- electron-impact production of F⁺ from gaseous ReF with neutral Re and 2 free electrons in the final state: r²SCAN-D4//ωB97X-D3(BJ) (remark: not checked against measurements; includes a large, rough spin-orbit shift; a ground state's spin is unsure) thermochemical threshold energy at 0 K 22.26 eV
- gas-phase dissociative electron attachment e⁻ + ZnCl2(SMe2) → ZnCl(SMe2)⁻ (as loosely held pieces) + Cl: r²SCAN-D4//ωB97X-D3(BJ) (remark: not checked against measurements) thermochemical threshold energy at 0 K 2.83 eV
- gas-phase dissociative ionization e⁻ + nPrOH → CH2CH2OH⁺ (rearranged) + CH3 + 2 e⁻, parent molecule: 1-propanol: CCSD(T)//ωB97X-D3(BJ) thermochemical threshold energy at 0 K 10.20 eV
- the gas-phase dissociative ionization e⁻ + Ti(C5Me5)(OMe) → Ti(C5Me5)⁺ + OCH3 + 2 e⁻: PBE0-D3(BJ)//ωB97X-D3(BJ) (remark: not checked against measurements) thermochemical threshold energy at 0 K 9.93 eV
- the gas-phase ion-pair formation e⁻ + AlMe3(PMe3) → AlMe3⁻ + PMe3⁺ + e⁻: B2GP-PLYP-D3(BJ)//ωB97X-D3(BJ) (remark: not checked against measurements) thermochemical threshold energy at 0 K 8.76 eV
- dissociative electron attachment to gas-phase SiF(SH) forming SH⁻ and SiF: CCSD(T)//ωB97X-D3(BJ) (remark: not checked against measurements) thermochemical threshold energy at 0 K 1.47 eV
- gas-phase dissociative electron attachment e⁻ + TiEtCl3 → TiCl3⁻ + C2H5: PBE0-D3(BJ)//ωB97X-D3(BJ) (remark: not checked against measurements) thermochemical threshold energy at 0 K 0.00 eV
- electron-impact cracking of PBr$_3$ gas to PBr$_2$⁺ + Br + 2e⁻: r²SCAN-D4//ωB97X-D3(BJ) (remark: not checked against measurements) thermochemical threshold energy at 0 K 11.04 eV
- AgCl⁺ + N$_2$ + 2e⁻ channel in electron ionization of gas-phase AgCl(N$_2$): PBE0-D3(BJ)//ωB97X-D3(BJ) (remark: not checked against measurements) thermochemical threshold energy at 0 K 10.43 eV
- the gas-phase dissociative ionization e⁻ + SnCl2(NH3) → SnCl(NH3)⁺ + Cl + 2 e⁻: r²SCAN-D4//ωB97X-D3(BJ) (remark: not checked against measurements) thermochemical threshold energy at 0 K 10.40 eV
- gas-phase DEA reaction NiCl$_2$(AsH$_3$) + e⁻ → NiCl(AsH$_3$) + Cl⁻: CCSD(T)//ωB97X-D3(BJ) (remark: not checked against measurements) thermochemical threshold energy at 0 K -0.65 eV
- gas-phase dissociative electron attachment e⁻ + Rh(thd)(CO)2 → Rh(CO)2 + thd⁻, thd: 2,2,6,6-tetramethyl-3,5-heptanedionato: B2GP-PLYP-D3(BJ)//ωB97X-D3(BJ) (remark: not checked against measurements) thermochemical threshold energy at 0 K 1.56 eV
- electron-impact fragmentation of GeH$_2$(NH$_2$)$_2$ gas into the cation GeH(NH$_2$)$_2$⁺ and the atomic anion H⁻: CCSD(T)//ωB97X-D3(BJ) (remark: not checked against measurements) thermochemical threshold energy at 0 K 9.02 eV
- the gas-phase dissociative ionization e⁻ + Zn(NHMe) → Zn + NHMe⁺ (rearranged) + 2 e⁻: ωB97M-V//ωB97X-D3(BJ) (remark: not checked against measurements) thermochemical threshold energy at 0 K 6.55 eV
- gas-phase dissociative electron attachment e⁻ + Fe(CO)3(CNMe) → Fe(CO)3⁻ + CNMe, CNMe: methyl isocyanide: PBE0-D3(BJ)//ωB97X-D3(BJ) (remark: not checked against measurements; a ground state's spin is unsure) thermochemical threshold energy at 0 K 0.06 eV
- gas-phase ion-pair process e⁻ + GeH$_3$(OH) → GeH$_3$⁺ + OH⁻ + e⁻: B2GP-PLYP-D3(BJ)//ωB97X-D3(BJ) (remark: not checked against measurements) thermochemical threshold energy at 0 K 10.41 eV